crystal & space group & system & method & remark & result \\
\hline
IrAsTe & P2$_{1}$/c & - & TM & doubtful: the gap is so narrow that the bands may be inverted & hole effective mass (harmonic mean over directions) 0.295 m0 \\
Pt$_{2}$Pd$_{9}$Cu & P4/mmm & neutral missing Cu atom (v$_{\mathrm{Cu}}$), supercell of 48 atoms & DFT (r2SCAN) & - & mean outward relaxation of the nearest neighbours around the defect -0.019 angstrom; maximum displacement of a host atom from its unrelaxed position 0.022 angstrom \\
Ca$_{3}$Mg$_{2}$In$_{3}$ & Immm & - & DFT (PBEsol) & - & D(E) averaged from about 0.2 eV below to about 0.2 eV above E$_{F}$ 0.433 states/eV per atom \\
MgYNi2Ga2 & P-3m1 & - & DFT (PBEsol) & without LO-TO splitting & highest-frequency Γ mode without LO–TO splitting 291 cm⁻¹ \\